Within PBEsol, SrNiGe [P4/nmm] (remark: without LO-TO splitting) is found to have a highest Γ-point phonon frequency of 225 cm^-1.